{"compound": "rhombohedral Y8BTe4Se3", "space_group": "#166", "method": "r²SCAN+rVV10", "unscreened free-electron (Drude) plasma energy [eV]": 2.42, "smallest principal Drude plasma energy ħω_p [eV]": 1.92, "lowest volume plasmon energy Ep [eV]": 16.22, "solar absorptance αs (opaque) [%]": 59, "T_vis of a 10 nm film [%]": 59, "width of the hyperbolic frequency range [eV]": 0.00}
{"compound": "monoclinic Sr3Zn2Ge2", "space_group": "#12", "method": "r2SCAN meta-GGA", "unscreened free-electron (Drude) plasma energy [eV]": 2.66, "smallest principal Drude plasma energy ħω_p [eV]": 1.86, "lowest volume plasmon energy Ep [eV]": 11.58, "solar absorptance αs (opaque) [%]": 55, "T_vis of a 10 nm film [%]": 33, "width of the hyperbolic frequency range [eV]": 0.00}
{"compound": "Sr3Au4P2", "space_group": "C2/m", "method": "r2SCAN meta-GGA", "unscreened free-electron (Drude) plasma energy [eV]": 3.73, "smallest principal Drude plasma energy ħω_p [eV]": 0.66, "lowest volume plasmon energy Ep [eV]": 12.46, "solar absorptance αs (opaque) [%]": 57, "T_vis of a 10 nm film [%]": 27, "width of the hyperbolic frequency range [eV]": 0.89}
{"compound": "rhombohedral YCo2Cu", "space_group": "#160", "method": "r2SCAN meta-GGA", "unscreened free-electron (Drude) plasma energy [eV]": 3.78, "smallest principal Drude plasma energy ħω_p [eV]": 3.02, "lowest volume plasmon energy Ep [eV]": 12.82, "−ε1/ε2 at 633 nm": 0.09, "solar absorptance αs (opaque) [%]": 42, "T_vis of a 10 nm film [%]": 23}
{"compound": "orthorhombic Mg6Au5Sn", "space_group": "#71", "method": "r2SCAN meta-GGA", "unscreened free-electron (Drude) plasma energy [eV]": 6.82, "smallest principal Drude plasma energy ħω_p [eV]": 6.58, "lowest volume plasmon energy Ep [eV]": 9.31, "−ε1/ε2 at 633 nm": 2.4, "solar absorptance αs (opaque) [%]": 13, "T_vis of a 10 nm film [%]": 24}
{"compound": "monoclinic Pd6CuSb2", "space_group": "#12", "method": "r2SCAN meta-GGA", "unscreened free-electron (Drude) plasma energy [eV]": 5.42, "smallest principal Drude plasma energy ħω_p [eV]": 4.66, "−ε1/ε2 at 633 nm": 0.42, "solar absorptance αs (opaque) [%]": 36, "T_vis of a 10 nm film [%]": 34, "width of the hyperbolic frequency range [eV]": 0.00}
{"compound": "tetragonal YRh2Sn", "space_group": "#139", "method": "r2SCAN meta-GGA", "unscreened free-electron (Drude) plasma energy [eV]": 4.59, "smallest principal Drude plasma energy ħω_p [eV]": 2.59, "lowest volume plasmon energy Ep [eV]": 13.84, "−ε1/ε2 at 633 nm": 0.05, "solar absorptance αs (opaque) [%]": 45, "T_vis of a 10 nm film [%]": 30}
{"compound": "hexagonal Hf6AuSb2", "space_group": "#189", "method": "r2SCAN meta-GGA", "unscreened free-electron (Drude) plasma energy [eV]": 3.20, "smallest principal Drude plasma energy ħω_p [eV]": 1.55, "lowest volume plasmon energy Ep [eV]": 17.28, "−ε1/ε2 at 633 nm": 0.04, "solar absorptance αs (opaque) [%]": 45, "T_vis of a 10 nm film [%]": 23}
{"compound": "orthorhombic Mg3Au2In", "space_group": "#26", "method": "r2SCAN meta-GGA", "unscreened free-electron (Drude) plasma energy [eV]": 5.97, "smallest principal Drude plasma energy ħω_p [eV]": 5.38, "lowest volume plasmon energy Ep [eV]": 11.22, "−ε1/ε2 at 633 nm": 1.4, "solar absorptance αs (opaque) [%]": 21, "T_vis of a 10 nm film [%]": 23}
{"compound": "Mg12InGa3", "space_group": "P4/mmm", "method": "r2SCAN meta-GGA", "unscreened free-electron (Drude) plasma energy [eV]": 7.45, "smallest principal Drude plasma energy ħω_p [eV]": 7.32, "lowest volume plasmon energy Ep [eV]": 11.99, "−ε1/ε2 at 633 nm": 1.6, "solar absorptance αs (opaque) [%]": 18, "T_vis of a 10 nm film [%]": 18}
{"compound": "W2AlB", "space_group": "P63/mmc", "method": "r2SCAN meta-GGA", "unscreened free-electron (Drude) plasma energy [eV]": 5.09, "smallest principal Drude plasma energy ħω_p [eV]": 3.16, "lowest volume plasmon energy Ep [eV]": 22.78, "solar absorptance αs (opaque) [%]": 48, "T_vis of a 10 nm film [%]": 31, "width of the hyperbolic frequency range [eV]": 0.07}
{"compound": "tetragonal Sr2MgRh4Sn3", "space_group": "#115", "method": "r2SCAN meta-GGA", "unscreened free-electron (Drude) plasma energy [eV]": 3.70, "smallest principal Drude plasma energy ħω_p [eV]": 3.48, "lowest volume plasmon energy Ep [eV]": 12.47, "−ε1/ε2 at 633 nm": 0.35, "solar absorptance αs (opaque) [%]": 40, "T_vis of a 10 nm film [%]": 30}
{"compound": "TiSbS2", "space_group": "C2/c", "method": "r2SCAN meta-GGA", "unscreened free-electron (Drude) plasma energy [eV]": 4.82, "smallest principal Drude plasma energy ħω_p [eV]": 3.86, "lowest volume plasmon energy Ep [eV]": 7.69, "−ε1/ε2 at 633 nm": 0.51, "solar absorptance αs (opaque) [%]": 42, "T_vis of a 10 nm film [%]": 45}
{"compound": "tetragonal TiAl2Ge", "space_group": "#139", "method": "r2SCAN meta-GGA", "unscreened free-electron (Drude) plasma energy [eV]": 3.51, "smallest principal Drude plasma energy ħω_p [eV]": 3.35, "lowest volume plasmon energy Ep [eV]": 17.54, "solar absorptance αs (opaque) [%]": 42, "T_vis of a 10 nm film [%]": 14, "width of the hyperbolic frequency range [eV]": 0.00}
{"compound": "rhombohedral NaTiSe2", "space_group": "#166", "method": "r2SCAN meta-GGA", "unscreened free-electron (Drude) plasma energy [eV]": 1.43, "smallest principal Drude plasma energy ħω_p [eV]": 0.05, "lowest volume plasmon energy Ep [eV]": 1.20, "width of the transparency window above the plasmon [eV]": 0.82, "solar absorptance αs (opaque) [%]": 72, "T_vis of a 10 nm film [%]": 67}
{"compound": "rhombohedral Ni3Zn2P", "space_group": "#166", "method": "r2SCAN meta-GGA", "unscreened free-electron (Drude) plasma energy [eV]": 4.65, "smallest principal Drude plasma energy ħω_p [eV]": 3.52, "lowest volume plasmon energy Ep [eV]": 19.44, "−ε1/ε2 at 633 nm": 0.33, "solar absorptance αs (opaque) [%]": 41, "T_vis of a 10 nm film [%]": 29}
{"compound": "BaNi2Cu", "space_group": "R-3m", "method": "r2SCAN meta-GGA", "unscreened free-electron (Drude) plasma energy [eV]": 4.36, "smallest principal Drude plasma energy ħω_p [eV]": 2.03, "lowest volume plasmon energy Ep [eV]": 16.75, "−ε1/ε2 at 633 nm": 0.25, "solar absorptance αs (opaque) [%]": 44, "T_vis of a 10 nm film [%]": 36}
{"compound": "orthorhombic Tb2Ir3Ge5", "space_group": "#72", "method": "r2SCAN meta-GGA", "unscreened free-electron (Drude) plasma energy [eV]": 2.57, "smallest principal Drude plasma energy ħω_p [eV]": 2.51, "lowest volume plasmon energy Ep [eV]": 18.13, "solar absorptance αs (opaque) [%]": 51, "T_vis of a 10 nm film [%]": 31, "width of the hyperbolic frequency range [eV]": 0.00}
{"compound": "tetragonal MgInAl2", "space_group": "#99", "method": "r2SCAN meta-GGA", "unscreened free-electron (Drude) plasma energy [eV]": 9.91, "smallest principal Drude plasma energy ħω_p [eV]": 8.58, "lowest volume plasmon energy Ep [eV]": 13.03, "−ε1/ε2 at 633 nm": 2.1, "solar absorptance αs (opaque) [%]": 11, "T_vis of a 10 nm film [%]": 10}
{"compound": "orthorhombic Hf2ZrNi4Ge4", "space_group": "#71", "method": "r2SCAN meta-GGA", "unscreened free-electron (Drude) plasma energy [eV]": 2.01, "smallest principal Drude plasma energy ħω_p [eV]": 1.21, "lowest volume plasmon energy Ep [eV]": 18.59, "solar absorptance αs (opaque) [%]": 48, "T_vis of a 10 nm film [%]": 23, "width of the hyperbolic frequency range [eV]": 0.00}
{"compound": "tetragonal ScZr2InB", "space_group": "#123", "method": "r2SCAN meta-GGA", "unscreened free-electron (Drude) plasma energy [eV]": 2.87, "lowest volume plasmon energy Ep [eV]": 14.63, "solar absorptance αs (opaque) [%]": 51, "T_vis of a 10 nm film [%]": 19, "width of the hyperbolic frequency range [eV]": 0.00, "mean imaginary part of the interband dielectric function from 800 to 2500 nm": 9.9}
{"compound": "orthorhombic VRu2Zn", "space_group": "#63", "method": "r2SCAN meta-GGA", "unscreened free-electron (Drude) plasma energy [eV]": 3.60, "smallest principal Drude plasma energy ħω_p [eV]": 3.19, "lowest volume plasmon energy Ep [eV]": 14.64, "solar absorptance αs (opaque) [%]": 37, "T_vis of a 10 nm film [%]": 8, "width of the hyperbolic frequency range [eV]": 0.00}
{"compound": "hexagonal Ti2PdC", "space_group": "#194", "method": "r2SCAN meta-GGA", "unscreened free-electron (Drude) plasma energy [eV]": 3.94, "smallest principal Drude plasma energy ħω_p [eV]": 3.79, "lowest volume plasmon energy Ep [eV]": 10.85, "solar absorptance αs (opaque) [%]": 46, "T_vis of a 10 nm film [%]": 28, "width of the hyperbolic frequency range [eV]": 0.00}
{"compound": "rhombohedral Ga12Al6Sn", "space_group": "#166", "method": "r2SCAN meta-GGA", "unscreened free-electron (Drude) plasma energy [eV]": 6.31, "smallest principal Drude plasma energy ħω_p [eV]": 6.23, "lowest volume plasmon energy Ep [eV]": 14.20, "−ε1/ε2 at 633 nm": 1.5, "solar absorptance αs (opaque) [%]": 14, "T_vis of a 10 nm film [%]": 10}
{"compound": "CaAl2Sn2", "space_group": "P-3m1", "method": "r2SCAN meta-GGA", "unscreened free-electron (Drude) plasma energy [eV]": 2.08, "smallest principal Drude plasma energy ħω_p [eV]": 1.52, "lowest volume plasmon energy Ep [eV]": 13.23, "solar absorptance αs (opaque) [%]": 53, "T_vis of a 10 nm film [%]": 16, "width of the hyperbolic frequency range [eV]": 0.00}
{"compound": "tetragonal Ba2Ag4In3Ga", "space_group": "#115", "method": "r2SCAN meta-GGA", "unscreened free-electron (Drude) plasma energy [eV]": 4.45, "smallest principal Drude plasma energy ħω_p [eV]": 3.38, "lowest volume plasmon energy Ep [eV]": 9.48, "−ε1/ε2 at 633 nm": 0.98, "solar absorptance αs (opaque) [%]": 31, "T_vis of a 10 nm film [%]": 36}
{"compound": "tetragonal La3Hf2N6", "space_group": "#139", "method": "r2SCAN meta-GGA", "unscreened free-electron (Drude) plasma energy [eV]": 2.09, "smallest principal Drude plasma energy ħω_p [eV]": 0.25, "lowest volume plasmon energy Ep [eV]": 0.89, "width of the transparency window above the plasmon [eV]": 0.00, "solar absorptance αs (opaque) [%]": 74, "T_vis of a 10 nm film [%]": 73}
{"compound": "hexagonal Cu", "space_group": "#191", "method": "r2SCAN meta-GGA", "unscreened free-electron (Drude) plasma energy [eV]": 8.36, "lowest volume plasmon energy Ep [eV]": 4.50, "width of the transparency window above the plasmon [eV]": 0.00, "−ε1/ε2 at 633 nm": 0.88, "solar absorptance αs (opaque) [%]": 21, "T_vis of a 10 nm film [%]": 31, "experiment": "Cu (Fm-3m): plasma energy 8.7 eV (Drude fit with constant interband permittivity)"}
{"compound": "orthorhombic BaIrAl", "space_group": "#62", "method": "r2SCAN meta-GGA", "unscreened free-electron (Drude) plasma energy [eV]": 3.14, "smallest principal Drude plasma energy ħω_p [eV]": 2.69, "lowest volume plasmon energy Ep [eV]": 9.87, "−ε1/ε2 at 633 nm": 0.02, "solar absorptance αs (opaque) [%]": 44, "T_vis of a 10 nm film [%]": 28}
{"compound": "tetragonal RhCuSn4", "space_group": "#140", "method": "r2SCAN meta-GGA", "unscreened free-electron (Drude) plasma energy [eV]": 3.03, "smallest principal Drude plasma energy ħω_p [eV]": 2.68, "lowest volume plasmon energy Ep [eV]": 14.00, "−ε1/ε2 at 633 nm": 0.12, "solar absorptance αs (opaque) [%]": 36, "T_vis of a 10 nm film [%]": 15}
{"compound": "tetragonal La2Ni4Sb3P", "space_group": "#115", "method": "r2SCAN meta-GGA", "unscreened free-electron (Drude) plasma energy [eV]": 3.53, "smallest principal Drude plasma energy ħω_p [eV]": 2.50, "lowest volume plasmon energy Ep [eV]": 15.45, "solar absorptance αs (opaque) [%]": 47, "T_vis of a 10 nm film [%]": 29, "width of the hyperbolic frequency range [eV]": 0.00}
{"compound": "PtAgAu2", "space_group": "P4/mmm", "method": "r2SCAN meta-GGA", "unscreened free-electron (Drude) plasma energy [eV]": 7.18, "smallest principal Drude plasma energy ħω_p [eV]": 6.59, "lowest volume plasmon energy Ep [eV]": 23.00, "−ε1/ε2 at 633 nm": 0.55, "solar absorptance αs (opaque) [%]": 31, "T_vis of a 10 nm film [%]": 29}